Calculated properties

amorphous Al2O3 with 7.2×10¹⁴ OH/cm², full inhibitor layer of pinacolborane (bound by HBpin + H* → BC6H12O2* + H2), 1.11 nm² supercell, coverage of 2.7 molecules/nm² by HSE06-D3(BJ)//r2SCAN+rVV10 (remark: r2SCAN+rVV10 missed its lab check on layers' densities and losses; one patch of a glass that a learned potential made; the slab has a lower form) → mean ΔE_rxn per molecule -1.63 eV, ΔEr of re-attaching the weakest-held molecule -1.44 eV
bare (111) face of copper, full inhibitor layer of hexanethiol (bound by HexSH → C6H13S* + ½ H2), 1.48 nm² supercell, coverage of 6.1 molecules/nm² by optB88-vdW//r2SCAN+rVV10 (remark: r2SCAN+rVV10 missed its lab check on layers' densities and losses) → mean ΔE_rxn per molecule -1.63 eV, ΔEr of re-attaching the weakest-held molecule -2.15 eV